First-principles data

| Crystal | System | Functional | Remark | Result |
|---|---|---|---|---|
| β-Si3N4(0001) with 6.0 NH2 and 6.0 NH per nm² | band of the rock of CH3 bonded to Si (the highest in wavenumber of 3 such; 2 modes per cell) at the reacting site after the step N-H* + SiMe2(NMe2)2 → N-SiMe2(NMe2)* + HNMe2, 1.5 nm² cell | rev-vdW-DF2 | not checked against measurements; the product may have lower forms | infrared intensity per cell for polarization perpendicular to the surface 6.3 km/mol |
| amorphous SiO2 with 4.1 OH/nm² | band of the rock of CH3 bonded to N (mixed with the umbrella of CH3 bonded to Si; the highest in wavenumber of 4 such; one mode per cell) at the reacting site before the step O-H* + O-SiMe2(NMe2)* → (O)2SiMe2* + HNMe2 (earlier: SiMe2(NMe2)2 binds at O-H and loses NMe2 as HNMe2), lateral cell size 1.5 nm² | PBEsol | not checked against measurements; one small patch, and a learned potential made the glass | infrared intensity per cell for polarization perpendicular to the surface 2.0 km/mol |
| bare Si(100), with buckled dimers (p(2×2)) | band of the antisymmetric C-H stretch of CH3 bonded to N (mixed with the antisymmetric C-H stretch of CH3 bonded to C; the higher in wavenumber of 2 such; 6 modes per cell) at the reacting site after the step Hf(NEtMe)4 → Hf(NEtMe)3* + NEtMe*, 1.2 nm² cell | rev-vdW-DF2 | not checked against measurements; the product may have lower forms | infrared intensity per cell for polarization perpendicular to the surface 14 km/mol |
| AlN(10-10) with all Al on-top sites singly occupied by NH2 and all N on-top sites by H | band of the antisymmetric N-H stretch of weakly hydrogen-bonded NH2 bonded to Al (2 modes per cell) at the reacting site before the step N-H* + SiMe3(NMe2) → N-SiMe3* + HNMe2, lateral cell size 0.9 nm² | PBEsol | not checked against measurements; rough, from few k-points | in-plane infrared intensity Ix + Iy per cell 49 km/mol |
| hydroxylated α-Al2O3(0001) surface with 15.3 bridging OH groups per nm² | band of the C-C stretch of CH bonded to two C and Hf (mixed with the bend of CH bonded to two C and Hf; the highest in wavenumber of 4 such; one mode per cell) at the reacting site after the step O-H* + Hf(MeCp)2Me(OMe) → O-Hf(MeCp)2(OMe)* + CH4, lateral cell size 1.4 nm² | rev-vdW-DF2 | not checked against measurements; the product may have lower forms | infrared intensity per cell for polarization perpendicular to the surface 0.1 km/mol |
| H-terminated Ge(100)-(2×1) (one H per dimer atom) | band of the antisymmetric deformation of CH3 bonded to Si (6 modes per cell) at the reacting site after the step Ge-H* + SiMe3(NMe2) → Ge-SiMe3* + HNMe2, lateral cell size 1.3 nm² | PBEsol | not checked against measurements; the product may have lower forms | infrared intensity per cell for polarization perpendicular to the surface 6.5 km/mol |
| aminated monoclinic HfO2(001), with 3.8 bridging NH2 and 3.8 bridging OH per nm² | band of the wag of NH2 bonded to two Hf (mixed with the twist of NH2 bonded to two Hf; 4 modes per cell), lateral cell size 1.1 nm² | r2SCAN+rVV10 | not checked against measurements | infrared intensity per cell for polarization perpendicular to the surface 1.5 km/mol |